Calculated properties

DFT-r2SCAN run on underdense amorphous InGaZnO4 of density 5.24 g/cm³, H atom (neighbours Ga at 1.57 Å (which has 3 O); nearest O at 2.40 and 2.65 Å) at interstitial H (charge -1; as H on metal; nearest metals Ga at 1.6 Å, Ga at 2.5 Å, In at 2.7 Å, Ga at 3.2 Å and Ga at 3.8 Å) (remark: such values missed their lab check, which had only other elements; a learned potential made the glass; usually not the lowest form at this charge) finished: quadrupole coupling C_Q of ²H = 0.077 MHz, field-gradient asymmetry η = 0.02